Simulation summary

Compound	Symmetry	Case	Method	Remark	Theoretical band gap [eV]	experiment
RbCa4AsO3	P-6m2	+1.6% axial strain in the [0001] direction	DFT (PBE)	-	1.30	-
SnSi7C8	Pm	-	HSE06@PBE	-	2.42	-
TiTaSiGe	Pmmm	-	revTPSS	-	0.00	-
Ta2Se8I	I422	+0.8% biaxial strain parallel to (001)	PW91	-	0.00	unstrained Ta2Se8I (I422): band gap = 0.26 eV (full Peierls gap, below 263 K transition, resistivity vs temperature)
Sb8Se6Te5S	-	nanosheet, biaxially strained in plane by +3%	DFT (PBE)	-	0.52	-
MgAgAs-type ScAuSn	-	-1.5% axial strain in the [001] direction	GW (G₀W₀@PBE)	doubtful: the gap is so narrow that the bands may be crossed or inverted	0.05	-
RuPtGeSi	P21	with the lattice vectors of FePtGeSi	DFT (PBE)	-	0.00	-
WMo2Re2S10	-	sheet, +1.2% biaxial strain in its plane	DFT (PBE)	-	0.42	-